First-principles data

formula; case; method; remark; result
hydroxylated low-cristobalite SiO2(101) with 4.9 non-geminal silanols per nm²; "etch step (*O)2Si(OH)2 + H3PO4(g) → (*O)Si(OH)2(OPO(OH)2) + *OH (H3PO4 breaking the Si-O back bond; once the site has reacted with 1 H2O), lateral cell area of 1.63 nm²"; rev-vdW-DF2//r2SCAN+rVV10; "r2SCAN+rVV10 missed its lab check on barriers; a higher saddle may lie on the way; the saddle may be that of another motion"; "energy barrier from the adsorbed state 1.29 eV; transition state energy with respect to the separated reactants -0.15 eV; barrier height for the reverse reaction 0.60 eV"
hydrogen-terminated silicon (111) with one Si-H bond per top-layer atom; etch step (*Si)3Si(OH) + HF(g) → (*Si)2SiF(OH) + *SiH (HF breaking the Si-Si back bond), periodic slab with a lateral area of 1.15 nm²; HSE06-D3(BJ)//r2SCAN+rVV10 with a CCSD(T) cluster correction; r2SCAN+rVV10 missed its lab check on barriers; "activation energy Ea with respect to the adsorbed reactant state 2.22 eV; TS energy relative to isolated reactants 1.83 eV; backward barrier 2.30 eV"